Calculated properties

When La3Mg3Pt2In (P-62m) is calculated with r2SCAN, the electrons per atom (filled shells, La 5d) is 2.4, the band centre from the Fermi level (filled shells, La 5d) is -2.15 eV, the electrons per atom (filled shells, La 4f) is 0.2, the band centre from the Fermi level (filled shells, La 4f) is -1.77 eV, the electrons per atom (filled shells, Pt 5d) is 9.1 and the band centre from the Fermi level (filled shells, Pt 5d) is -3.31 eV.
When C14H18 (No. 14) is calculated with r2SCAN+rVV10 shifted to the HSE06 gap, the refractive index at 589 nm (along b) is 1.66, the refractive index at 589 nm (at 35° from a) is 1.67 and the refractive index at 589 nm (at 13° from c) is 1.83.
When Ba2NiPd (R3m) is calculated with r2SCAN+rVV10, the states at the Fermi level is 0.56 per eV per atom.
When TlSrPS4 (No. 62) is calculated with r2SCAN+rVV10, the field gradient Vzz (Tl) is 5.19 ×10²¹ V/m², the field gradient's asymmetry (Tl) is 0.74, the field gradient Vzz (Sr) is -3.16 ×10²¹ V/m², the field gradient's asymmetry (Sr) is 0.64, the quadrupole coupling size (Sr) is 23.3 MHz and the highest NQR line (Sr) is 3.75 MHz.